DFT results

[GFN1-xTB (tight binding)] ordered Sn0.25Si0.75 (space group R3m), biaxial ε∥ = +1.6%, (0001) plane: energy difference ΔE with respect to the unstrained lattice = 5.059 meV atom⁻¹, average in-plane stress (tensile positive) = 2.081 GPa
[DFT (PBEsol)] ordered Cd0.4Hg0.4Zn0.2S (space group Imm2): computed electronic band gap = 0.35 eV